Calculated properties

| crystal | method | remark | distance to the closest Co atom at the energetically most favorable site [Å] | perpendicular height over the clean surface's highest atom, in the most favorable site [Å] | net Bader charge at the lowest-energy adsorption site [e] | magnitude of the Hirshfeld atomic spin population N↑ − N↓ of the adatom at the minimum-energy site [μB] |
|---|---|---|---|---|---|---|
| single Ru adatom on Ir-substituted Co(0001) (Ir in 1/4 of the top layer) | RPBE | the added element's arrangement is assumed | 2.37 | 1.74 | 0.01 | 2.14 |